When the oxygen-vacancy–hydrogen complex near the interface of m-HfO2(001) grown on a-SiO2 (defect depth 0.8 Å from interface 2, host m-HfO2) is calculated with HSE06 (remark: one site in one model; the defect moves or rebonds away from this site; the passivant doesn't stay bonded at the defect; includes a wider rearrangement of the stack; not checked against measurements), the binding energy of H relative to a free H atom (positive if bound), charge state +2 before and after binding is 1.37 eV. We ran HSE06 on P on Si's site with added H near the interface of nitrided SiO2 on the polar faces of 4H-SiC (5.8 Å into the 4H-SiC from interface 1 (4H-SiC Si face (0001), SiO2 nitrided)) (remark: one site in one model; the passivant doesn't stay bonded at the defect; not checked against measurements) and found that its E_b(H) (free-atom reference, E_F = E_V of 4H-SiC, positive if bound) is 1.29 eV. We ran HSE06 on an N dangling bond (backed by two Si) with added H near the interface of Si3N4 on the polar faces of GaN (depth 4.6 Å in a-Si3N4 from interface 2 with the N face (000-1) of GaN) (remark: one site in one model; the defect moves or rebonds away from this site; a lower structure may be missing; a form with H as a separate proton is probably lower; not checked against measurements) and found that its binding energy relative to an isolated H atom (positive if bound) with the Fermi level at the valence band maximum of GaN is 3.93 eV. When S on Si's site with added H near the interface of Si3N4 on Si(001) (3.3 Å into the Si from interface 1) is calculated with HISS (remark: one site in one model; not checked against measurements), the binding energy of H relative to a free H atom (positive if bound), charge state +2 before and after binding is 1.08 eV, the binding energy of H relative to a free H atom (positive if bound), charge state +1 before and after binding is 2.80 eV, the binding energy relative to an isolated H atom with the Fermi level at the Si valence band maximum (positive = bound) is 1.65 eV and the E_b vs. free H atom (E_F at Si midgap, positive if bound) is 2.35 eV.